Calculated properties

a-Y₁₈.₁₈Si₁₈.₁₈O₆₃.₆₄; r²SCAN+rVV10 (remark: a learned potential made the glass; this method failed its lab check; its conductivities tend to be low); AF thermal conductivity at 600 K 0.870 W/m·K
a-Si₀.₃₁Al₀.₂₃Sr₀.₂₃Zr₀.₂₃O₀.₇₆N₀.₅₉₇; r²SCAN+rVV10 (remark: a learned potential made the glass; this method failed its lab check; its conductivities tend to be low); AF thermal conductivity at 600 K 0.894 W/m·K
a-Sb₂₈Se₇₂; r²SCAN+rVV10 (remark: a learned potential made the glass; this method failed its lab check; its conductivities tend to be low); AF thermal conductivity at 100 K 0.142 W/m·K; AF thermal conductivity at 150 K 0.150 W/m·K; AF thermal conductivity at 200 K 0.153 W/m·K; AF thermal conductivity at 250 K 0.154 W/m·K; AF thermal conductivity at 400 K 0.156 W/m·K; AF thermal conductivity at 500 K 0.157 W/m·K
amorphous 88.9ZnO·8.3Al₂O₃·2.8In₂O₃; r²SCAN+rVV10 (remark: a learned potential made the glass; this method failed its lab check; its conductivities tend to be low); AF thermal conductivity at 100 K 0.444 W/m·K; AF thermal conductivity at 150 K 0.566 W/m·K; AF thermal conductivity at 200 K 0.647 W/m·K; AF thermal conductivity at 250 K 0.702 W/m·K; AF thermal conductivity at 400 K 0.785 W/m·K; AF thermal conductivity at 500 K 0.810 W/m·K
amorphous 88.9ZnO·11.1Ga₂O₃; r²SCAN+rVV10 (remark: a learned potential made the glass; this method failed its lab check; its conductivities tend to be low); AF thermal conductivity at 600 K 0.839 W/m·K
amorphous 77SiO₂·23ZrO₂; r²SCAN+rVV10 (remark: a learned potential made the glass; this method failed its lab check; its conductivities tend to be low); AF thermal conductivity at 100 K 0.408 W/m·K; AF thermal conductivity at 150 K 0.549 W/m·K; AF thermal conductivity at 200 K 0.645 W/m·K; AF thermal conductivity at 250 K 0.715 W/m·K; AF thermal conductivity at 400 K 0.843 W/m·K; AF thermal conductivity at 500 K 0.891 W/m·K
amorphous La40Zr31Ti29 oxide; r²SCAN+rVV10 (remark: a learned potential made the glass; this method failed its lab check; its conductivities tend to be low); AF thermal conductivity at 600 K 0.982 W/m·K
amorphous 72.2ZnO·11.1Ga₂O₃·16.7GeO₂; r²SCAN+rVV10 (remark: a learned potential made the glass; this method failed its lab check; its conductivities tend to be low); AF thermal conductivity at 100 K 0.465 W/m·K; AF thermal conductivity at 150 K 0.592 W/m·K; AF thermal conductivity at 200 K 0.672 W/m·K; AF thermal conductivity at 250 K 0.725 W/m·K; AF thermal conductivity at 400 K 0.807 W/m·K; AF thermal conductivity at 500 K 0.831 W/m·K
amorphous Si78Zr22 oxynitride with 76% N; r²SCAN+rVV10 (remark: a learned potential made the glass; this method failed its lab check; its conductivities tend to be low); AF thermal conductivity at 100 K 0.406 W/m·K; AF thermal conductivity at 150 K 0.633 W/m·K; AF thermal conductivity at 200 K 0.810 W/m·K; AF thermal conductivity at 250 K 0.943 W/m·K; AF thermal conductivity at 400 K 1.18 W/m·K; AF thermal conductivity at 500 K 1.27 W/m·K
amorphous Ge35Sn15Te35Se15; r²SCAN+rVV10 (remark: a learned potential made the glass; this method failed its lab check; its conductivities tend to be low); AF thermal conductivity at 600 K 0.182 W/m·K
amorphous As5Se50Te45; r²SCAN+rVV10 (remark: a learned potential made the glass; this method failed its lab check; its conductivities tend to be low); AF thermal conductivity at 100 K 0.130 W/m·K; AF thermal conductivity at 150 K 0.135 W/m·K; AF thermal conductivity at 200 K 0.137 W/m·K; AF thermal conductivity at 250 K 0.138 W/m·K; AF thermal conductivity at 400 K 0.139 W/m·K; AF thermal conductivity at 500 K 0.139 W/m·K
a-Si₂₉C₃₅N₃₆ (density 2.783 g/cm³); r²SCAN+rVV10 (remark: a learned potential made the glass; this method failed its lab check; its conductivities tend to be low); AF thermal conductivity at 100 K 0.475 W/m·K; AF thermal conductivity at 150 K 0.785 W/m·K; AF thermal conductivity at 200 K 1.03 W/m·K; AF thermal conductivity at 250 K 1.21 W/m·K; AF thermal conductivity at 400 K 1.51 W/m·K; AF thermal conductivity at 500 K 1.61 W/m·K